First-principles data

Measurements on AgBiS2 (phase not stated) find an optical gap of 0.9 eV (reflectivity). According to hybrid DFT (HSE06), silver bismuth sulphide (AgBiS2) (R-3m) has a theoretical band-gap energy of 1.1 eV.

At the hybrid DFT (HSE06) level, magnesium selenite (MgSeO3) (Pnma) shows a theoretical band-gap energy of 5.6 eV.